Calculated properties

- mercury cadmium telluride (HgCdTe2) (I-42d): r2SCAN+rVV10 atomic volume 34.7 Å^3/atom